{"compound": "O15 Pb5 Ti3 Zr2", "space_group": "Pmm2, No. 25", "system": "Be interstitial (Be_i)", "method": "r2SCAN, against HSE06's band edges", "depth of the defect's deepest level from the nearer band edge [eV]": 0.20}
{"compound": "antiperovskite Ca3SnO", "space_group": "Pm-3m", "system": "Ag on Ca's site", "method": "a hydrogen-like model (on r2SCAN's band mass)", "remark": "a hydrogen-like estimate", "depth of the defect's deepest level from the nearer band edge [eV]": 0.00, "Ag acceptor level above the valence band maximum [eV]": 0.00}
{"compound": "alacranite (As8S9)", "space_group": "P2/c", "system": "Ge on As's site", "method": "r2SCAN+rVV10, against HSE06's band edges", "depth of the defect's deepest level from the nearer band edge [eV]": 0.89, "position of the defect's donor level below E_CBM [eV]": 2.06, "acceptor energy level EA measured from the top of the valence band [eV]": 0.89, "classical barrier for nonradiative carrier capture [eV]": 0.58, "acceptor-related emission peak energy [eV]": 1.04}
{"compound": "Bi1 Sb3 Te6", "space_group": "R-3m, No. 166", "system": "H interstitial (H_i)", "method": "r2SCAN+rVV10, against HSE06's band edges", "depth of the defect's deepest level from the nearer band edge [eV]": 0.12, "position of the defect's donor level below E_CBM [eV]": 0.12, "acceptor energy level EA measured from the top of the valence band [eV]": 0.40, "E_f(H_i⁺, EF = E_VBM) [eV]": 1.42}